Simulation summary

r2SCAN run on matlockite-type calcium chloride fluoride finished: formation energy per atom = -3.52 eV atom⁻¹
r²SCAN+U run on magnesium aluminum oxide spinel (#227) finished: magnetic moment = 0.00 μ_B/atom
r2SCAN run on Tm2MgC (R-3m) finished: shear modulus μ = 37 GPa, Young's modulus = 92 GPa
Boltzmann equation in r²SCAN run on BeCdSi2P4 (I-4) finished: relative coherence contribution to the lattice thermal conductivity at 300 K (BTE, r2SCAN) = 0.34 %, ratio of κL in the most conductive direction to that in the least conductive at 300 K (Boltzmann transport, r²SCAN) = 1.05, smallest principal value of the lattice thermal conductivity tensor at 300 K from the Boltzmann transport equation with r²SCAN = 19.59 W/(m·K), average frequency-normalised phonon linewidth at 300 K (Boltzmann transport, r2SCAN) = 0.43 %, r2SCAN BTE lattice thermal conductivity at 300 K, averaged over x, y and z = 20.25 W/(m·K), r²SCAN κl,avg at T = 300 K and grain size d = 20 nm = 4.06 W/(m·K)
r2SCAN run on SrPd3Zn2 (P6/mmm) finished: cell volume per atom = 18.3 A^3/atom
r2SCAN run on Hf3Zr (P63/mmc) finished: cell volume per atom = 22.6 A^3/atom
r2SCAN run on Sr2Au5Zn5 (Pmmm), (120) surface finished: surface energy σ = 0.84 J/m²
r2SCAN run on Sr4GeN4 (P21/c) finished: cell volume per atom = 18.3 A^3/atom
HSE06 run on ErAgW2O8 (C2/m) finished: total (electronic + ionic) dielectric constant = 15.9
r2SCAN run on Ca2InN (#63), (150) facet finished: work function = 2.95 eV
r2SCAN run on FeCo6Ga5 (Cmmm) finished: K0 = 181 GPa
HSE06 run on zabuyelite (Li2CO3) (C2/c), temperature: 300 finished: component of the lattice thermal conductivity tensor along c at 300 K (DFT-HSE06, BTE) = 4.39 W/(m·K) [experiment: thermal conductivity 1.463 W/(m K) (solid)]